Compound; Space group; System; Theory; Remark; Result
bixbyite Y2O3(111) ALD starting surface with 3.1 bridging hydroxyls (OH) per nm²; -; "reaction O-Y(C5H5)2* + H2O → O-Y(C5H5)(OH)* + CpH (co-reactant's ligand exchange; following O-H* + YCp3 → O-Y(C5H5)2* + CpH; the grafted Y is bonded to one O and one OH of the surface), A = 1.94 nm² per surface cell"; rev-vdW-DF2//r²SCAN+rVV10; "r2SCAN+rVV10 missed its lab check on barriers; the barrier may be largely the molecule's release from another site"; "activation energy from the adsorbed state 1.06 eV; ETS relative to separated reactants 0.04 eV; reverse barrier height with respect to the products in their adsorbed state 0.45 eV; overall activation energy, largest rise from any state to a later one, with desorption included 1.06 eV"
reaction of adsorbed HfF with adsorbed H to give adsorbed Hf and adsorbed HF on the Hf/N-terminated (100) surface of HfN; -; -; RPBE//rev-vdW-DF2; "freeing the products takes more than this barrier; a lower minimum lies just before the saddle; only an estimate, as no saddle converged; a reactant or product has no intact minimum"; activation barrier from reactants adsorbed at infinite separation 3.01 eV
Y monomer on Ni(100); -; -; RPBE; the same calculation in r2SCAN+rVV10 missed its lab check on metal adatoms; Eb of the adatom relative to the free atom (negative = bound) -5.118 eV
Mo; Im-3m; randomly placed V atoms on Mo sites, 6.0 per 100 lattice sites; DFT (PBEsol); -; "typical spacing from one vanadium atom to the closest other vanadium atom 3.17 Å; typical dNN(V→Mo) 2.66 Å; typical spacing from one molybdenum atom to the closest other molybdenum atom 2.68 Å"
bare Al(111); -; ordered monolayer of the thiol C6H5F9S (R-SH → RS* + ½ H2, R = 1H,1H,2H,2H-perfluorohexyl), 3.63 molecules per nm², 1 per cell; BEEF-vdW on rev-vdW-DF2 geometries; not checked against measurements; Φ_bare 4.29 eV
hydroxylated monoclinic ZrO2(-111) with 2.3 terminal OH, 2.3 bridging OH and 2.3 H2O per nm², with NH2 adsorbed; -; non-dissociative adsorption, θ = 0.75 nm⁻²; r²SCAN+rVV10; -; "Bader net charge on the adsorbed molecule or its fragments -0.04 e; VL shift upon adsorption -0.31 eV; adsorbate spin magnetic moment from Hirshfeld partitioning (absolute value) 0.81 Bohr magnetons"
an O vacancy holding one H in amorphous In-Ti oxide (In:Ti = 5:1); -; -; HSE06 hybrid DFT; "a learned potential made the glass; not checked against measurements; in r2SCAN it would probably ionise first at some sites"; "σ over sites of the lowest single-hop barrier for metal-bonded H to hydroxyl, charge +1 0.46 eV; site-to-site standard deviation of the lowest H hopping barrier, metal-to-metal hops, q = +1 0.71 eV"
wurtzite-structure ZnO with 2.08% cation-site occupancy by tin and 2.08% charge-compensating metal-site vacancies; -; zero stress, single Zn46SnO48 SQS, lowest-energy unconstrained switching path found, 48 f.u. reversed; r2SCAN meta-GGA; not checked against measurements; ΔEsw (switching barrier) 51.0 meV per formula unit
gaseous MoF5(hmds)⁻; -; doublet, anion of: (bis(trimethylsilyl)amido)pentafluoromolybdenum; ωB97X-D3(BJ); -; ∠(F–Mo–N)_max 180 °
amorphous In-Zn oxide (In:Zn = 1:5); -; "O atom (bonded to 4 Zn; 3.16 Å from the defect) at an O vacancy holding one H (charge -1; as H on metal; the missing O was bonded to 1 In and 3 Zn; nearest metals Zn at 1.6 Å, Zn at 1.9 Å, In at 2.1 Å, Zn at 2.5 Å and Zn at 3.1 Å)"; LAK on r²SCAN geometries; "such values missed their lab check; a learned potential made the glass; it may ionize in a larger cell; metals trap two of the electrons, and in HSE06 such forms are almost never as stable as charge +1"; nuclear quadrupole coupling constant C_Q of ¹⁷O 2.91 MHz
amorphous multicomponent oxide with In, Ga and Zn cations in a mole ratio of 1:3:6; -; "O atom (bonded to 1 In, 1 Ga and 1 Zn; 2.68 Å from the defect) at an O vacancy (charge +2; the missing O was bonded to 1 Ga and 3 Zn; nearest metals Zn at 2.0 Å, Zn at 2.5 Å, Zn at 2.8 Å, Zn at 2.8 Å and Ga at 3.0 Å)"; LAK on r²SCAN geometries; "such values missed their lab check; a learned potential made the glass; includes a lasting rearrangement of the glass"; nuclear quadrupole coupling constant C_Q of ¹⁷O 6.08 MHz
nitrided SiO2 on the polar faces of 4H-SiC; -; "O vacancy (charge 0; 2.3 Å into the amorphous SiO2 from the interface at the C face (000-1) of 4H-SiC; nearest its centre are Si at 1.4 Å, Si at 1.4 Å and O at 2.4 Å) in a stack"; PBEsol on HSE06 geometries; "atoms' shifts narrowly missed their lab check; one small model of the interface"; "initial-state N 1s BE with the defect minus that without it, for one atom 3.7 Å from the defect center 0.02 eV; initial-state Si 2p BE with the defect minus that without it, for one atom 4.0 Å from the defect center 0.06 eV"
zinc-blende GaAs; F-43m; F on As's site, charge 0, C2v symmetry, atom: the defect's F, with 2 Ga as neighbours; PBEsol at r²SCAN's lattice; -; Einstein wavenumber ν̃_E in the stiffest direction with the remaining atoms held fixed (supercell of 64 sites, one k-point) 239 1/cm
MgZnO2 (Pmc21) with W on 3.12% of the Mg sites (6.6×10²⁰ cm⁻³); -; ordered alloy, periodic array of neutral dopants, at the undoped r2SCAN lattice, site symmetry m; r2SCAN meta-GGA; "not checked against measurements; another form is close in energy, and other methods may prefer it"; "mean normal strain (εxx + εyy + εzz)/3 on freeing the cell 0.253 %; fractional change in lattice parameter a upon cell relaxation 0.236 %; strain along the b axis on full cell relaxation 0.161 %; stress-free strain along c 0.363 %; lattice strain Δa/a0 normalised by the number of dopant atoms per unit volume 3.83 Å3; calculated lattice-strain component of ΔEg upon doping -0.025 eV"
adatom of nitrogen on the PtSi(011) surface terminated by silicon atoms; -; in the b < a < c setting, N surface density 1.3 atoms/nm², global-minimum site; rev-vdW-DF2; metastable, as a structure with a displaced host atom lies lower; "N vibrational frequency (lowest of three modes, frozen lattice) 361 1/cm; middle of the three vibrational frequencies of N (host atoms fixed) 427 1/cm; vibrational wavenumber of N in the frozen host (highest of its three modes) 634 1/cm"
SiH2I2 adsorbed on Si-terminated MnP-type RhSi(011) (axes b < a < c) precovered with 8.8 Cl per nm²; -; in-plane cell area 1.58 nm²; rev-vdW-DF2; -; "minimum adsorbate–surface I–Rh distance 2.69 Å; minimum adsorbate–surface Si–Rh distance 2.32 Å; minimum adsorbate–surface H–Rh distance 1.68 Å; maximum I-Si bond length within the adsorbate 2.70 Å; maximum Si-H bond length within the adsorbate 1.77 Å"
hydroxylated h-La2O3(0001) (10.0 OH nm⁻²); -; "band of the bend of OH bonded to Hf and two La (the highest in wavenumber of 3 such; one mode per cell) at the reacting site after the step O-H* + HfCl4 → O-HfCl3* + HCl, in-plane cell area of 1.2 nm²"; DFT (PBEsol); "not checked against measurements; one of several forms of this termination; the product may have lower forms"; infrared band strength per cell for out-of-plane polarisation 35 km/mol
a-GaZnO (Ga:Zn = 2:1); -; "O atom (bonded to 1 Ga and 2 Zn; 2.83 Å from the defect) at an O vacancy (charge +2; the missing O was bonded to 2 Ga and 1 Zn; nearest metals Zn at 1.9 Å, Ga at 1.9 Å, Ga at 3.0 Å, Zn at 3.3 Å and Ga at 3.5 Å)"; r2SCAN meta-GGA; "not checked against measurements; a learned potential made the glass; without the cell's charged background, about 0.2 eV higher per unit of positive charge; with the core hole its sign may differ"; "initial-state ΔBE(O 1s) vs. the O mean in the defect-free film -0.13 eV; initial-state chemical shift of the O 1s XPS binding energy from the same atom's defect-free value 0.27 eV"
vacant O site near the interface of orthorhombic-phase HfO2(100) on amorphous Al2O3; -; depth 2.1 Å in o-HfO2 (from interface 2), 3-fold Hf-coordinated site; HSE06 hybrid DFT; one site in one model; "net spin moment of the cell at charge +2 0.00 Bohr magnetons; shortest Hf···Hf separation across the vacancy, charge state +2 3.79 Å"
the reaction CH3CH2I* → CH2CH2I* + H* on Ru(0001) precovered with 1.3 dmbd per nm²; -; 1.59 nm² cell, dmbd: 2,3-dimethylbutadiene; harmonic transition-state theory on RPBE//rev-vdW-DF2; "any barrier to entering the layer is left out; may be too fast, as any rise to the separated fragments isn't counted; a reactant or product has no intact minimum; further bonds break past the saddle"; log10 γ (reaction probability per gas-phase collision with the surface, no blocking by the layer, 300 °C) -2.3
a-InGaO (In:Ga = 1:2); -; "In atom (with a share of the trapped electrons; neighbours O at 2.12, 2.19 and 2.28 Å; H at 2.18 Å; nearest metal In at 2.87 Å; 2.06 Å from the defect) at an O vacancy holding one H (charge -1; as H on metal; the missing O was bonded to 1 In and 2 Ga; nearest metals Ga at 1.8 Å, In at 2.1 Å, Ga at 2.4 Å, In at 3.0 Å and Ga at 3.6 Å)"; r2SCAN meta-GGA; "a learned potential made the glass; it may ionize in a larger cell; metals trap two of the electrons, and in HSE06 such forms are almost never as stable as charge +1"; increase in s-electron count within the atomic sphere relative to the same atom without the defect 0.21
near-interface V_O–F complex for HfO2/SiO2 on Si(001) in model 2; -; 0.0 Å deep in Si, interface 1, top SiO2/Si(001) interface; TASK; "one site in one model; the same calculation in HSE06 missed its lab check"; trap energy ET − EV for the +1/-1 transition, referenced to the Si valence band 0.43 eV
reaction CoCp2* → Co(Cp)* + (Cp)* on Co/Si-terminated CoSi(100) precovered with 5.1 CH3 per nm²; -; in-plane cell area 1.56 nm²; rev-vdW-DF2; "a lower path may have been missed; DFT didn't follow the whole path"; "stretched Co-C bond length in the TS geometry (bond breaking) 2.87 Å; magnitude of the imaginary vibrational wavenumber at the saddle point, slab kept rigid 103 1/cm; net Bader charge on the adsorbate in the activated complex -0.09 e; ZPVE correction to the forward barrier height -0.06 eV"
corundum (alumina); -; Ga substituting for Al neighboring Zn substituting for Al, charge 0, spin 1/2, about C1 symmetry, nucleus: O with 3 Al at 1.88 to 2.02 Å, with the most spin; DD-PBE0 on HSE06 geometries; HSE06, which gave the structure, may spread the hole too far; "isotropic hyperfine parameter a for ¹⁷O -51.6 MHz; electron–nuclear dipolar coupling constant T for ¹⁷O (A∥ = A_iso + 2T) -111 MHz; CQ(¹⁷O) -12.4 MHz; site spin magnetisation (Voronoi-cell integration) 0.696 electrons"
glassy In2O3; -; "O atom (bonded to 3 In; 2.52 Å from the defect) at an O vacancy with one H 2.1 Å away (charge -1; as H on metal; the missing O was bonded to 3 In; the metals nearest to the vacant site are In at 1.6 Å, In at 1.8 Å, In at 2.1 Å, In at 3.6 Å and In at 3.8 Å)"; r2SCAN meta-GGA; "such values missed their lab check; a learned potential made the glass; it may ionize in a larger cell; metals trap two of the electrons, and in HSE06 such forms are almost never as stable as charge +1"; "nuclear quadrupole coupling constant C_Q of ¹⁷O 5.18 MHz; EFG asymmetry parameter η 0.62"
the gas-phase dissociative ionization e⁻ + MnCp(CO)2(CNMe) → Mn(CO)2(CNMe)⁺ + Cp + 2 e⁻; -; CNMe: methyl isocyanide; r²SCAN-D4//ωB97X-D3(BJ); the double hybrid and the other functionals disagree; 0 K thermochemical threshold energy 10.85 eV
niobium disilicide; P6222; Cu dissolved, chemical potentials bounded by the elemental phases or spontaneous vacancy formation, competing compounds not considered; r2SCAN meta-GGA; this method missed its lab check; "equilibrium Ea for Si-vacancy-assisted diffusion from the ground-state site, Nb-rich 2.48 eV; activation energy for Si-vacancy-mediated diffusion at equilibrium under Si-rich conditions, referenced to the most stable site 3.28 eV"
polar o-Hf0.25Zr0.75O2 with 6.25% of the cations replaced by Mg and 3.12% of the O sites left vacant as compensation; -; σ = 0, Zr23Hf7Mg2O62 SQS (one configuration), homogeneous P reversal through Pbcm, O anions traversing the metal planes; DFT (PBEsol); "the same calculation in r2SCAN+rVV10 missed its lab check; real films switch at far lower fields"; "intrinsic coercive field from max. dE/dP along the path, forward switching 18.9 MV/cm; intrinsic switching field from the maximum slope of the energy path, backward 14.0 MV/cm"
H-terminated 3C-SiC(001)-(2×1); -; "reaction NH3(g) + H* → NH2* + H2(g) (exchange with a surface group; the two bonds swap partners) at a surface Si atom, A = 1.52 nm² per surface cell"; HSE06-D3(BJ)//r²SCAN+rVV10; not checked against measurements; "activation energy from the adsorbed state 1.48 eV; ETS relative to separated reactants 1.24 eV; reverse barrier height with respect to the products in their adsorbed state 1.60 eV; overall activation energy, largest rise from any state to a later one, with desorption included 1.48 eV"
non-crystalline SiO2 layer over a non-crystalline InGaZnO4 underlayer; -; "In atom (bonded to 5 O at 2.04 to 2.37 Å; 2.9 Å from the defect's centre; 2.2 Å into the amorphous InGaZnO4 from the interface) at a Ga vacancy with added H (charge 0; 2.8 Å into the amorphous InGaZnO4 from the interface) in a stack"; PBEsol ΔSCF on HSE06 geometries; "atoms' shifts narrowly missed their lab check; one small model of the interface; includes a wider rearrangement of the stack"; "In 3d core-level shift relative to the same atom in the defect-free structure 0.64 eV; In 3d ΔBE, initial-state part (with defect minus without, same atom) 0.72 eV; core-hole screening contribution to the In 3d shift with respect to the same atom in the absence of the defect -0.08 eV"
a-InZnO (In:Zn = 1:3); -; Zn atom (bonded to 4 O at 1.94 to 2.02 Å), quenched structure 5, no defects; HSE06 on r²SCAN geometries; "such values missed their lab check; a learned potential made the glass"; ⁶⁷Zn quadrupole coupling C_Q (eQV_zz/h) 14.4 MHz
an O vacancy near the interface of orthorhombic Hf0.5Zr0.5O2(100) on amorphous Al2O3; -; 5.9 Å into the orthorhombic Hf0.5Zr0.5O2 from interface 1, at a site bonded to 1 Hf + 2 Zr; r2SCAN meta-GGA; "one site in one model; shallow levels aren't counted; the defect moves or rebonds away from this site"; "stable charge state with the Fermi level at the VBM of orthorhombic Hf0.5Zr0.5O2 2 e; most stable charge state for EF at the conduction band minimum of orthorhombic Hf0.5Zr0.5O2 -2 e"